Computed values

Task: estimate the RPBE at r2SCAN's lattice result for a P-on-Si substitution paired with a B-on-Si substitution (P_Si–B_Si) in alpha-quartz SiO2 (charge state +1, C1 symmetry).
Answer: average distance between the defect P atom and 4 neighboring O atoms 1.553 Å and average distance between the defect B atom and 3 neighboring O atoms 1.453 Å